Task: estimate the r2SCAN+SOC result for Ca2Rh in I4/mcm.
Answer: formation enthalpy -0.3 eV per atom

Q: What does MACE-MPA-0 (machine-learned potential) give for Mg₂O₆PSb in Cmcm?
A: The formation enthalpy is -2.5 eV per atom.